Mg2ScTaO6 (R3), Zr-on-Sc substitution (Zr_{Sc}), 1/4 substitution; DFT-HSE06; calculated widest gap in the density of states around EF: 5.487 eV; calculated electronic gap between occupied and empty levels: 0.274 eV; net spin magnetization integrated over the cell: 1 Bohr magnetons; largest atomic spin magnetic moment: 0.196 Bohr magnetons
Y5Ag (P4/mmm), Sc-on-Y substitution (Sc_{Y}) (site 1 of 3), 1/20 substitution; MS-PBEl (remark: doubtful: it includes the strain energy of another functional's geometry); substitutional energy: 0.11 eV
HfTaNi6 (P-6m2), neutral Ni vacancy (V_{Ni}) (site 2 of 2), 24-atom simulation cell; DFT-r2SCAN; mean density of states in a window of roughly ±0.4 eV centred on EF: 0.476 states/eV per atom
ZrPtZn (P-62m); PET-OMAD-S (machine-learned potential); V/N: 17.0 A^3/atom
Sc2Pt2Ga (Immm), Si-on-Ga substitution (Si_{Ga}), 1/6 substitution; DFT-r2SCAN; mean density of states in a window of roughly ±0.4 eV centred on EF: 0.621 states/eV per atom
langasite Ba3Fe3Si2TaO14; DFT-r2SCAN (remark: not the ground state); largest atomic spin magnetic moment: 3.875 Bohr magnetons
double perovskite MgSm2IrO6; DFT-PBEsol (remark: doubtful); shortest interatomic contact: 1.985 Å
Sc6Pd5In (C2/m), neutral Pd vacancy (V_{Pd}) (site 1 of 3), 24-atom cell, μi = μi(pure element); PET-OMAD-S (machine-learned potential); E_f: 2.23 eV
La3InO6 (Cmc21), P-on-O substitution (P_{O}) (site 4 of 4), 1/24 substitution; DFT-PBEsol (remark: doubtful); calculated widest gap in the density of states around EF: 1.107 eV
KPdH(100) slab (Cmcm), d_slab = 13.6 Å; HISS+SOC (remark: doubtful: it includes the strain energy of another functional's geometry); surface energy per unit area: 0.31 J m⁻²
RuCoCu2 (P4/mmm); DFT-PBEsol; lattice parameter a: 2.495 Å; cell parameter along the c axis: 7.589 Å
La2IrAu3Al4 (C222), Ag-on-Au substitution (Ag_{Au}) (4-fold site), 1/9 substitution; DFT-PBEsol; substitutional energy: 0.79 eV
LiCaBi (Pnma); DFT-HSE06; calculated Eg (direct): 1.004 eV
K2OsO2Cl4(101) slab (I4/mmm), d_slab = 10.8 Å; DFT-HSE06; electron affinity χ: 3.81 eV
high-temperature BaSiO3(001) slab, d_slab = 6.2 Å; DFT-HSE06; average nearest-neighbor distance ⟨dNN⟩: 1.830 Å; film thickness t from the outermost nuclear positions: 4.076 Å; shortest interatomic contact: 1.588 Å
Sn2WMo2S10 (P1), neutral S-on-Mo antisite (S_{Mo}), 30-atom cell, μi = μi(pure element); DFT-HSE06 (remark: doubtful: it includes the strain energy of another functional's geometry); E_f: 5.66 eV